DFT results

Task: estimate the HSE06+D3 result for a sheet of ScBr3 (space group R-3) (2 layers).
Answer: theoretical energy band gap 4.45 eV
As measured, bulk ScBr3 (R-3) has an optical gap of 3.5 eV (p to d band edge, approximate, optical absorption).

Task: estimate the r²SCAN result for Mg2Ir3Zn3 (space group Amm2).
Answer: density of states within about 0.4 eV of the Fermi energy 0.498 states/eV per atom

Task: estimate the r²SCAN+SOC result for a neutral Mo vacancy (site 1 of 4) in TiNbMo6 (space group Amm2) (32-atom cell).
Answer: density of states within about 0.4 eV of the Fermi energy 0.733 states/eV per atom

Task: estimate the SCAN+rVV10 result for vanadium replacing Ti (site 2 of 2) in HfTi2SiO8 (space group Cmm2) (1 in every 4 substituted).
Answer: total spin magnetic moment of the cell 1 μB and largest atomic spin magnetic moment 0.957 μB

Task: estimate the PET-OMat-S (machine-learned potential) result for the (001) surface of MoFe4 (space group I4/mmm) (14.5 Å film).
Answer: E_surf 2.60 J m-2

Q: What does GGA-PBEsol give for Pd substituting for Pt in Ir2Rh9Pt (space group P4/mmm) (1 in 4)?
A: The density of states within about 0.4 eV of the Fermi energy is 1.287 states/eV per atom.

Q: What does r²SCAN give for V9Te5Se3 (space group P1) (remark: doubtful: the cells may differ in a second way, such as a distortion that only some of them made, so their differences needn't come from the stated change)?
A: The density of states within about 0.4 eV of the Fermi energy is 0.621 states/eV per atom.

Q: What does r²SCAN+rVV10 give for the neutral Cu vacancy (site 2 of 3) in Pt2NiCu5 intermetallic (space group Pbam) (supercell size: 32 atoms)?
A: The density of states within about 0.4 eV of the Fermi energy is 0.732 states/eV per atom.

Task: estimate the HSE06 result for the neutral S vacancy (site 1 of 5) in ordered Mg0.2Hg0.4Zn0.4S (space group R3m) (30-atom supercell, referenced to the pure elements).
Answer: energy of formation 2.35 eV

Task: estimate the r²SCAN result for B replacing C (site 4 of 6) in ordered SnSi2.5Ge0.5C3 (space group R3m) (1 in every 18 substituted).
Answer: a-axis lattice constant 3.315 angstrom, lattice parameter c 58.63 angstrom, average of the 4 shortest interatomic distances from the doping site 2.071 angstrom and volume change per atom 1.093 %

Task: estimate the LDA result for CaAuZn3 intermetallic (space group Cmcm).
Answer: density of states within about 0.2 eV of the Fermi energy 0.424 states/eV per atom

Task: estimate the HISS result for the (11-20) face of LiBa2CuP2 (lithium barium copper phosphide) (space group P-6m2) (10.7 Å thick layer).
Answer: theoretical energy band gap 1.49 eV

Q: What does AM05 give for the (100) face of LaFeGe3 (lanthanum iron germanide) (space group I4mm) (4.3 Å thick layer) (remark: doubtful: it includes the strain energy of another functional's geometry)?
A: The E_surf is 1.22 J m-2.

Task: estimate the MS-B86bl result for the (101) surface of NbIr (space group P4/mmm) (4.6 Å film) (remark: doubtful: the cells may differ in a second way, such as a distortion that only some of them made, so their differences needn't come from the stated change).
Answer: vacuum work function 4.15 eV

Q: What does HSE06 give for the neutral Mg vacancy in MgY3N (magnesium yttrium nitride) (space group Pm-3m) (40-atom supercell, referenced to the pure elements) (remark: doubtful: it includes the strain energy of another functional's geometry)?
A: The energy of formation is 2.46 eV.

Q: What does GGA-PBEsol give for N replacing O in BaBe2ZnB2O6F2 (space group P-3) (dopant: N, 16.7%) (remark: doubtful)?
A: The theoretical maximum gap around the Fermi energy is 3.492 eV.